DFT results

1. TaIrO4 (space group No. 14): PBE (remark: doubtful: the gap is so narrow that the bands may be inverted) hole eff. mass (directional harmonic avg.) 0.941 mₑ
2. W3MoS8 (space group P-6m2), at 1.5 GPa: PBE+D3(BJ) hole eff. mass (directional harmonic avg.) 0.620 mₑ
3. Ge3Si3N8 (space group No. 174), +1.5% (0001) biaxial strain, out-of-plane dimension fixed: PBEsol (remark: doubtful) hole eff. mass (directional harmonic avg.) 2.973 mₑ
4. SnSi5Ge6 (space group C2), +1% uniaxial strain along [010]: PBE hole eff. mass (directional harmonic avg.) 0.097 mₑ, strain energy per atom 0.704 meV atom⁻¹, axial stress under uniaxial loading (tensile positive) 0.976 GPa
5. NaMnO2 (space group No. 13), -2.4% (010) biaxial strain, out-of-plane dimension fixed: PBEsol (remark: doubtful) hole eff. mass (directional harmonic avg.) 0.801 mₑ
6. rock-salt SrO (space group No. 225): revPBE+D3(BJ) hole eff. mass (directional harmonic avg.) 0.878 mₑ, shear modulus (VRH average) 58.07 GPa, Hill Young's modulus E_H 142.7 GPa, stiffness matrix element C11 176.6 GPa, stiffness matrix element C12 43.13 GPa [measured: shear modulus = 59.1 GPa (rock salt, single crystal, 298 K, Hill average from single-crystal constants, ultrasonic pulse), Young's modulus = 143 GPa (cubic, polycrystal, 293 K, isotropic average from single-crystal data), C11 = 160.1 GPa (rock salt, single crystal), C12 = 43.5 GPa (rock salt, single crystal)]
7. CaCdCo4O8 (space group No. 216), under 20 GPa pressure: PBE (remark: doubtful) hole eff. mass (directional harmonic avg.) 5.112 mₑ
8. AgLi3H8N4 (space group No. 82), biaxially strained by +3% in the (001) plane: revTPSS (remark: doubtful) hole eff. mass (directional harmonic avg.) 2.551 mₑ